DFT results

At the r2SCAN+D3(BJ) level, a neutral oxygen self-interstitial (Oᵢ) in BaRhBiO₆ (P312) (27-atom simulation cell) shows a total spin magnetic moment of the cell of 6 μB and a largest single-site spin moment (m_max) of 0.961 μB.
According to HSE06 hybrid DFT, a neutral magnesium vacancy (VMg) (site 1 of 3) in Mg₃Cd₅Te₈ (Pm) (32-atom simulation cell) has a calculated widest band gap in the vicinity of the Fermi level of 1.331 eV, a total spin magnetic moment of the cell of 2 μB and a largest single-site spin moment (m_max) of 0.376 μB.